## rhombohedral LaGaO3 in R-3c
hybrid DFT (HSE06) results
calculated energy band gap: 5.47 eV
experimental value: LaGaO3 (orthorhombic perovskite, Pnma): band gap 4.4 eV

## PtNi3O6 in R3, Pt_Ni× (site 1 of 3), 40-site supercell, all Δμ = 0 relative to the elemental phases
DFT (PBEsol) results
ΔEf: 1.56 eV

## Ti4InGeN2 in P-6m2
PET-OMAD-S (machine-learned potential) results
heat of formation: -1.31 eV atom⁻¹

## FeAl3Si2 in Pbcn, Zn substituting for Al (10-fold site), 1 in 12
hybrid DFT (HSE06) results
remark: doubtful: it includes the strain energy of another functional's geometry
energy of substitution: 0.47 eV

## HgZnS2, (100)-oriented film, ~10 Å thick, indexed on the ordered crystal's axes
hybrid DFT (HSE06) results
ionization potential: 6.41 eV

## AgIn4 in I4/mmm, (110) face, 4.6 Å thick film
hybrid DFT (HSE06) results
remark: doubtful
N(E) within ~0.2 eV of EF: 0.386 states/eV per atom

## BaAu6Ge in R-3m
MACE-MPA-0 (machine-learned potential) results
frequency of the lowest Γ-point optical mode (negative values denote imaginary frequencies): 35.35 1/cm

## Pd10Au2SbAs in I4/mmm
rMS-RPBEl results
N(E) within ~0.4 eV of EF: 0.549 states/eV per atom

## Rh8Pd in I4/mmm
PET-OMat-S (machine-learned potential) results
remark: without LO-TO splitting
top zone-centre optical mode: 213 1/cm

## Y5Ge3 in P6_3/mcm, Sb_Ge, substituted fraction x = 1/12
MACE-MPA-0 (machine-learned potential) results
energy of substitution: -0.30 eV

## Sc2Zr2O7 in C2/m, (110) face, 5.3 Å thick film
DFT (PBEsol) results
EA: 2.98 eV

## TaNbW2Se8 in P3m1, Vac_W× (site 1 of 2), 36 atoms/cell
hybrid DFT (HSE06) results
N(E) within ~0.4 eV of EF: 0.484 states/eV per atom